PBEsol + a Boltzmann size-effect model predicts that L11 CuPt in R-3m (averaged over orientations, single crystal with fully diffuse surfaces) (remark: not checked against measurements; its bulk resistivity comes from a calculation that missed its lab check) has an electrical resistivity at T = 295 K for a square cross-section interconnect line with 5 nm width of 22.6 uOhm cm, an electrical resistivity at T = 295 K for a square cross-section interconnect line with 10 nm width of 13.0 uOhm cm, an electrical resistivity at T = 295 K for a square cross-section interconnect line with 20 nm width of 8.09 uOhm cm and an electrical resistivity at T = 295 K for a square cross-section interconnect line with 50 nm width of 5.15 uOhm cm.